compound, symmetry, case, method, remark, result
SiN2, Pa-3, "(201) surface, ending in N over N and 2 Si", r2SCAN meta-GGA, -, energy of occupied surface states above the valence band maximum 0.90 eV; depth of empty surface states below the conduction band minimum 3.22 eV; direction-averaged surface stress (tensile positive) 3.1 N/m
Y-Pt-In compound YPt2In, P63/mmc, "(0001) slab, half a plane of In termination above Pt", r2SCAN meta-GGA, -, displacement of surface indium atoms away from the middle of the slab 0.06 angstrom
nickel orthosilicate olivine, -, "(110) slab, half a plane of Ni termination above 2 O, SiO, O, Ni, half a plane of Ni and Ni, from the bulk band edges", r²SCAN+U, -, ionisation energy 4.61 eV
Ho2CdGe2, P4/mbm, "(001) surface, ending in 2 Ho over CdGe2", r2SCAN meta-GGA, -, E_vac − E_F 3.63 eV
MgCd2Se2S, Cmc21, Se vacancy, HSE06 hybrid DFT, -, transition level ε(+2/0) measured from the VBM 1.41 eV; transition level ε(+2/0) measured down from the CBM 1.06 eV
CuGePSe, R3m, -, r2SCAN meta-GGA, -, minimum Cu–P interatomic distance 2.20 angstrom; minimum Ge–Se interatomic distance 2.36 angstrom
gallium nitride, -, defect pair of Mg substituting for Ga and Ca substituting for Ga, HSE06 hybrid DFT, the host may rearrange around Ca_Ga–Mg_Ga(+1), net spin moment at charge +1 1 μ_B
magnesium antimonate, P42/mnm, "(101) slab, half a plane of O termination above half a plane of Mg, half a plane of O and O, from the bulk band edges", r2SCAN meta-GGA, -, conduction band minimum below the vacuum level 5.55 eV